Formula, Theory, Remark, "Os-L bond length in the reactant (L = leaving ligand, bound through P) [Å]", Total WMBO to the leaving ligand, "Relaxed force constant of the cleaved bond, before cleavage [N/m]", Total Bader charge of the departing ligand in the reactant complex [e], non-ZPE-corrected dissociation energy to fragments in their unrelaxed geometries [kJ mol⁻¹]
gas-phase reaction Os(PF3)3 → Os(PF3)2 + PF3, PBE0-D3(BJ), a ground state's spin is unsure, 2.192, 0.92, 255, -0.05, 239